Calculated properties

| Compound | Symmetry | System | Theory | Remark | Result |
|---|---|---|---|---|---|
| MnFe2Ni | P3m1 | - | MACE-MPA-0 (machine-learned potential) | - | VRH shear modulus G 72.85 GPa; Hill Young's modulus EH 186.5 GPa; elastic constant C11 258.7 GPa; elastic constant C12 121.9 GPa; elastic constant C13 47.78 GPa; elastic constant C33 317.6 GPa |
| hafnium molybdenum nitride HfMoN | P3m1 | neutral nitrogen vacancy, pure-element reservoirs, 27-atom supercell | r2SCAN meta-GGA | doubtful | defect formation energy 2.85 eV |
| SiSn | Fmmm | (001) surface, 21.9 Å film, hydrogen-capped | DFT (PBEsol) | - | E_vac − EF 4.07 eV |
| palladium nickel silicide PdNi2Si2 | P4/mbm | neutral silicon vacancy, pure-element reservoirs, 30-atom supercell | r2SCAN meta-GGA | - | defect formation energy 1.28 eV |
| calcium gallium oxide Ca3Ga2O6 | I4/mmm | (101) facet, 3.7 Å thick | HSE06 hybrid DFT | - | γ_surf 0.81 J m-2 |
| LaPdAl11 | C2/m | Co substituting for Pd, 1 in 4 | HSE06 hybrid DFT | - | density of states within about 0.4 eV of the Fermi energy 0.371 states/eV per atom |
| HfSSe | P2_1/m | two-dimensional crystal, 1L | rev-vdW-DF2 | - | ionization energy 5.90 eV |
| Cs2PSe5 | P-1 | - | HSE06 hybrid DFT | - | calculated max. energy gap near EF 2.559 eV; calculated HOMO-LUMO gap 2.559 eV |
| parkerite-type Bi2Ni3Se2 | - | platinum substituting for nickel (site 1 of 3), sublattice concentration 1/12 | TM | - | density of states within about 0.4 eV of the Fermi energy 0.361 states/eV per atom |
| HfCoAl5 intermetallic | P4/mmm | neutral hafnium vacancy, pure-element reservoirs, 28-atom supercell | mBEEF | - | defect formation energy 1.57 eV |
| scandium hafnium phosphide ScHfP2 | R-3m | - | PET-MAD-S 1.6 (machine-learned potential) | - | VRH shear modulus G 75.23 GPa; Hill Young's modulus EH 184.8 GPa; elastic constant C11 208.7 GPa; elastic constant C12 53.33 GPa; elastic constant C13 77.28 GPa; elastic constant C33 185.6 GPa |
| Cu2AsO4 | I41/amd | neutral Cu vacancy, 28-atom cell, from the pure elements | DFT (PBEsol) | - | defect formation energy 0.16 eV |
| V5Mo7 | C2/m | (100) surface, 12.9 Å film | r2SCAN+SOC | doubtful | density of states within about 0.2 eV of the Fermi energy 0.739 states/eV per atom |
| MoNbTaZrS8 | Pmm2 | - | r2SCAN+rVV10 | - | magnetization M 0.08 μB/atom |
| AlInNi2Pd2Ti2 | P-4m2 | neutral antisite nickel on the indium sublattice, pure-element reservoirs, 32-atom supercell | optB88-vdW | doubtful: it includes the strain energy of another functional's geometry | defect formation energy 0.31 eV |
| In4PAsSb2 | P3m1 | - | HISS+SOC | - | calculated bandgap 0.16 eV |